First-principles data

r²SCAN run on Ge2Si in P2/m, (001) surface, 9.7 Å film, hydrogen-capped finished: computed smallest direct gap = 1.185 eV
rev-vdW-DF2 run on orthorhombic MoWTe4 in #35, atomically thin sheet, 1 monolayer finished: computed smallest direct gap = 1.081 eV
LDA run on monoclinic tungsten difluoride dioxide (WO2F2) in #9, atomically thin sheet, layer count 2 finished: ionization energy = 9.01 eV
HSEsol run on trigonal Ga2Rh3Mn (11-20) in #164, film 8.5 angstroms in thickness finished: electron work function = 4.64 eV